AlP in P4₂/mnm was studied in r²SCAN+rVV10, where its mean atomic volume equals 21.4 Å^3/atom.
Within r2SCAN, MoCrC₂ in P-6m2 is found to have a theoretical density of 7.65 g/cm3, a decomposition energy (negative if stable) of 106 meV/atom, a cohesive energy of the solid of 6.06 eV/atom and a D(EF) of 0.26 per eV per atom.
Within DD-r²SCANH, 2H-SiC in P63mc is found to have a computed electronic band gap of 3.53 eV. As measured, it has a band gap of 3.2 eV (2H).
chalcopyrite AgGaSe₂ was studied in DD-r²SCANH with spin-orbit coupling, where its difference between the lowest direct and fundamental band gaps (E_dir − Eg) in DD-r2SCANH equals 0.00 eV.
chalcopyrite MgSiP₂ was studied in r2SCAN, where its bulk modulus B equals 79 GPa.
Pd₂AgCd in I4/mmm (spin-orbit: if heavy) was studied in r2SCAN, where its r2SCAN electron-phonon resistivity at 300 K in the lowest-resistivity direction, including any SOC correction equals 1.72 μΩ-cm, its ratio of worst-direction to best-direction resistivity in r2SCAN, after any SOC correction equals 1.44, its r2SCAN Ziman electron-phonon resistivity at 77 K, SOC-corrected where applicable equals 0.41 μΩ-cm, its temperature coefficient of the phonon-limited resistivity at 300 K (r2SCAN, with any spin-orbit correction) equals 0.350 % per K, its Drude relaxation time at 300 K equals 49.7 fs and its r2SCAN plasma frequency equals 6.74 eV.
the (001) HfTiN₂ surface in I4₁/amd was studied in r2SCAN, where its surface energy σ equals 1.53 J/m^2.
Within HSE06, Sr₂RuC₁₈H₁₈Br₄Cl₂ in P-1 is found to have a computed electronic band gap of 2.41 eV.
Within r²SCAN+rVV10, CdBi₃ in Pm-3m is found to have a mean atomic volume of 29.3 Å^3/atom.
Cs₂AgTaTe₄ in Fddd was studied in r2SCAN, where its theoretical density equals 5.21 g/cm3, its decomposition energy (negative if stable) equals -18 meV/atom and its cohesive energy of the solid equals 3.49 eV/atom.
Within r2SCAN, Ni₂Sc₈N₈H in C2/m is found to have a computed electronic band gap of 0.00 eV.
Ag₂Be₆GaAlO₁₀ in P-3m1 was studied in r2SCAN, where its heat of formation equals -2.46 eV/atom.
Within r²SCAN+rVV10, Ga₇Hf₁₆N₁₆Cl₁₆ in P-3 is found to have a net magnetic moment μ of 0.00 μB/atom.
Within r2SCAN, BaHf₂N₃ in P-3m1 is found to have a net magnetic moment μ of 0.00 μB/atom.
MgTiVN₃ in P6₃mc was studied in r2SCAN, where its heat of formation equals -1.47 eV/atom.
Rb₂SnTe₄ in C2/m was studied in a fit to the RPA's screening (on r²SCAN's bands), where its range-separation parameter μ equals 1.06 Å⁻¹.
Within r²SCAN+rVV10, LiAg₃Si₂O₆ in Pc is found to have a heat of formation of -1.85 eV/atom.
the (120) Li₅SiSb₄ surface in P4/m was studied in r2SCAN, where its work function φ equals 3.87 eV.
MgTiN₂ in I-42d was studied in r²SCAN+rVV10, where its net magnetic moment μ equals 0.00 μB/atom.
Within r2SCAN, RbKAu₄ in F-43m is found to have a heat of formation of -0.28 eV/atom.
Within Boltzmann equation in r²SCAN, LaFe₆Pt₂TlSb₂₄ in R-3 (temperature: 300) is found to have a directionally averaged lattice contribution to the thermal conductivity at 300 K (DFT, r2SCAN) of 2.44 W/(m K), a r2SCAN BTE phonon thermal conductivity κph in the direction of poorest heat conduction at 300 K of 2.30 W/(m K), a r2SCAN Boltzmann-transport lattice thermal conductivity anisotropy (highest/lowest direction) at 300 K of 1.10, a r2SCAN Boltzmann-equation mean phonon linewidth relative to frequency at 300 K of 0.80 % and a wave-like tunneling fraction of the lattice thermal conductivity at 300 K from the Boltzmann transport equation with r2SCAN of 9.00 %.
Within r2SCAN, Ca₂Ni₉Ga₈ in R-3m is found to have a net magnetic moment μ of 0.00 μB/atom.
the (103) Pd₅Au₂O₈ surface in P-1 was studied in r2SCAN, where its surface energy σ equals 0.92 J/m^2.
Pt₅Al₂O₄ in P3m1 was studied in r2SCAN, where its mean atomic volume equals 11.9 Å^3/atom.